{"compound": "fluorinated monoclinic ZrO2(001), with 7.5 bridging F per nm², after replacing 2.8 O per nm² by 2 F each", "system": "1.07 nm² cell", "method": "r2SCAN+rVV10", "remark": "a rebuilt layer, which a real surface needn't reach", "pre-modification mean Bader charge of surface Zr that becomes bonded to 1 added F [e]": 2.70, "mean atoms-in-molecules (AIM) Bader charge after the modification for surface Zr having 1 added F in its coordination shell [e]": 2.76, "average bond length d_avg of unbroken back bonds to F and O (pre-modification, surface Zr that bonds to 1 added F) [Å]": 2.161, "average length of intact back bonds to F and O after modification, for surface Zr bonded to 1 added F [Å]": 2.132}
{"compound": "homogeneous gas-phase protolytic reaction between SiH2I2 and (CH3)2NNH2 producing SiH2INHN(CH3)2 and HI", "method": "ωB97M-V//ωB97X-D3(BJ)", "remark": "this method missed its lab check on activation energies", "activation enthalpy at 298 K relative to the separated reactants on the singlet surface [kJ/mol]": 8.8}